Simulation summary

Q: What does LDA give for a nanosheet of MoMgF₆ [#12] (1 layer thick)?
A: The work function is 6.10 eV.